First-principles data

Q: What does PBEsol give for cobalt monogermanide (CoGe) (space group Pm-3m, No. 221)?
A: The density is 9.133 g/cm³, the mean distance to the nearest neighbour is 2.495 Å, the lattice constant a is 2.881 Å and the mean distance from the Ge site to its 8 nearest neighbours is 2.495 Å.
Measurements on CoGe (Ni3Sn4 type, C2/m) find a density of 8.24 g/cm³ (pycnometric).

Task: estimate the revPBE result for Ge4 Ir5 Ni3 (space group Pmm2, No. 25) (at 2 GPa).
Answer: density of states within about 0.4 eV of the Fermi level 0.577 states/eV per atom